Simulation summary

amorphous SiO2, one Ne atom, at one cell's bottleneck, in a ring of 9 Si and 9 O atoms, centred 2.22 Å from the nearest atom of the undisturbed glass, closest contact Ne to O 2.41 Å, at the transition state by r2SCAN+rVV10 (remark: a learned potential made the glass) → Bader charge on Ne -0.03 e, displacement of the most displaced atom of the amorphous host 0.20 Å, ΔE_strain of the amorphous host 0.10 eV
organosilicate glass (SiCOH) with CH3/Si = 2/3 (Si27C18O45H54 model), one Ne atom, transition state with closest guest–host pair Ne···H at 2.09 Å, in one cell's bottleneck centred 1.88 Å from the nearest atom of the glass without the guest by r2SCAN+rVV10 (remark: the glass is a bond-switching model) → Bader charge on Ne -0.03 e, displacement of the most displaced atom of the amorphous host 0.36 Å, ΔE_strain of the amorphous host 0.09 eV
BPSG dielectric containing three boron and two phosphorus atoms per 14 silicon atoms (represented by Si28B6P4O75), one Ne atom, most stable site in a single supercell, center 2.92 Å from the nearest unperturbed host atom, shortest guest–host distance d(Ne–O) = 2.93 Å, static by r2SCAN+rVV10 (remark: the glass is a bond-switching model) → Bader charge on Ne -0.01 e, displacement of the most displaced atom of the amorphous host 0.01 Å, ΔE_strain of the amorphous host 0.00 eV